Calculated properties

amorphous InGaZnO4, O atom (bonded to 2 In and 2 Ga; 3.73 Å from the defect) at an O vacancy (charge 0; the missing O was bonded to 3 In and 1 Ga; nearest metals In at 1.7 Å, In at 2.2 Å, Ga at 2.2 Å, In at 2.3 Å and Ga at 3.5 Å) | r2SCAN (remark: not checked against measurements; a learned potential made the glass; it may ionize in a larger cell; with the core hole its sign may differ) | O 1s XPS binding energy shift (initial-state approximation) referenced to the mean of all O sites in the defect-free film -0.05 eV | O 1s binding energy shift in the initial-state approximation, relative to the same atom without the defect -0.23 eV